{"compound": "TaAl2", "space_group": "I41/amd", "method": "r2SCAN", "density [g/cm³]": 8.16, "energy above competing phases [meV/atom]": 87, "cohesive energy [eV/atom]": 5.32, "states at Fermi level [per eV per atom]": 0.31}
{"compound": "CdSbS2Br", "space_group": "C2/m", "system": "temperature: 300", "method": "Boltzmann equation in PBEsol", "mean lattice thermal conductivity at 300 K by the Boltzmann equation in PBEsol [W/(m K)]": 0.88, "lattice thermal conductivity in its worst direction at 300 K by the Boltzmann equation in PBEsol [W/(m K)]": 0.53, "ratio of the best direction's lattice thermal conductivity to the worst's at 300 K by the Boltzmann equation in PBEsol": 2.63, "mean width of the phonons, as a share of their frequency, at 300 K by the Boltzmann equation in PBEsol [%]": 6.70, "share of the lattice thermal conductivity that is tunnelling between modes at 300 K by the Boltzmann equation in PBEsol [%]": 25.50}
{"compound": "CaGa2P2", "space_group": "P63/mmc", "method": "full matrix elements in PBEsol, on HSE06's bands", "electron mobility from full matrix elements [cm²/(V s)]": 180, "hole mobility from full matrix elements [cm²/(V s)]": 680}
{"compound": "Sb8Te9", "space_group": "R-3m", "method": "r2SCAN", "magnetic moment [μB per atom]": 0.00}
{"compound": "Ce2ThO6", "space_group": "Immm", "method": "r2SCAN", "volume [Å³ per atom]": 13.8}
{"compound": "Al2SiTe", "space_group": "I-42d", "method": "AMSET without the carriers' screening of phonons (r²SCAN's bands fitted to HSE06's, with spin-orbit coupling)", "share of polar phonons in the pure crystal's scattering of holes at 600 K [%]": 88, "ratio of the best axis's peak power factor with holes at 600 K by AMSET to the worst axis's at that doping": 1.1, "peak power factor with holes at 600 K by AMSET along the best axis [μW/(cm K²)]": 33.6, "conductivity with 10¹⁹ holes per cm³ at 600 K by AMSET [S/cm]": 69, "mobility with 10¹⁹ holes per cm³ at 600 K by AMSET [cm²/(V s)]": 43}
{"compound": "RuP4", "space_group": "C2221", "method": "HSE06", "calculated band gap [eV]": 1.53, "measured": "RuP4 (r, CdP4 type, P21/c): band gap 0.38 eV (powder, 300 to 500 K, thermal gap, twice the resistivity activation energy, resistivity vs temperature)"}
{"compound": "Ta3Te2", "space_group": "I4/mmm", "method": "linear response in r²SCAN", "electron-phonon coupling λ": 0.54}